A Zn atom (bonded to 4 O; 3.12 Å from the defect) at an O vacancy holding two H (charge 0; as two H on metals; the missing O was bonded to 1 In, 1 Ga and 2 Zn; nearest metals Ga at 1.9 Å, Zn at 2.1 Å, Zn at 3.1 Å, In at 3.3 Å and In at 3.4 Å) in non-crystalline InGaZnO4 formed by cooling at 270 kelvin per picosecond was studied in LAK on r2SCAN geometries (remark: such values missed their lab check; a learned potential made the glass; includes a lasting rearrangement of the glass), where its C_Q (e²qQ/h) of ⁶⁷Zn equals -27.1 MHz.